First-principles data

Crystal	Space group	System	Functional	Remark	Result
monoclinic BaSr3Mg2As3P	Cm	-	DFT-PBEsol	doubtful	one-third of the trace of the high-frequency dielectric tensor 8.962; mean long-wavelength refractive index 2.994
orthorhombic ZrMoSi2	Pmm2	-	PET-OMAD-S (machine-learned potential)	-	E_form -0.43 eV per atom
TaGa2Al	I4/mmm	-	DFT-PBEsol	-	V/N 15.3 Å^3/atom
hexagonal HfZr2VN4	P-6m2	-	PET-MAD-S 1.6 (machine-learned potential)	-	bulk modulus B 245 GPa
Ba3SrNi4Si4	I4mm	-	DFT-r2SCAN	-	E_form -0.52 eV per atom
rhombohedral Ga3AlP2As2	R3m	ε_biax = +3% in the (11-20) plane, all other strains zero	BLYP	-	calculated minimum direct band gap 0.528 eV
tetragonal GeSi5	I-4m2	at p = 2 GPa	DFT-PBEsol	-	frequency of the lowest Γ-point optical mode (negative values denote imaginary frequencies) 103.4 cm-1; Tr(κ_L)/3 at 300 K 54.35 W/mK; in-plane (⊥ c) lattice thermal conductivity at 300 K 58.58 W/mK; directionally averaged lattice thermal conductivity at 300 K without isotope scattering 59.32 W/mK
orthorhombic ZrCo2Ge	Immm	-	r2SCAN+rVV10	-	calculated band-gap energy 0.00 eV
orthorhombic NbSi4C5	Imm2	-	PET-OMAD-S (machine-learned potential)	-	bulk modulus B 202 GPa
LaPdMnGe2	I-4m2	+2% biaxial strain in the (110) plane	DFT (LDA)	-	DOS near E_F (about ±0.2 eV) 0.590 states/eV per atom; DOS spin polarization near E_F -3.91 %; highest spin moment of any atom 3.369 μB
monoclinic MgRuO4F	C2/m	-	HISS	-	V/N 15.3 Å^3/atom
triclinic In6AsP3Sb2	P1	-	DFT-r2SCAN	-	density 5.235 g cm⁻³; mean NN distance 2.611 Å; lattice parameter a 7.532 Å; lattice constant b 7.533 Å; lattice parameter c 7.534 Å; average of the 4 shortest interatomic distances from the In site 2.667 Å
tetragonal BaNiSn2Ge	I4mm	in the unit cell of SrNiSn2Ge	DFT-HSE06	-	DOS near E_F (about ±0.2 eV) 0.288 states/eV per atom
Sc2SnP	Cmcm	-	DFT-PBEsol	-	E_form -1.06 eV per atom
BaSrO4	Cmmm	-1% biaxial strain in the (100) plane	DFT (LDA)	-	static dielectric constant ε_0 20.9
TaNbN2	Cmc21	-	PET-OMAD-S (machine-learned potential)	without LO-TO splitting	highest optical phonon frequency at Γ 565 cm-1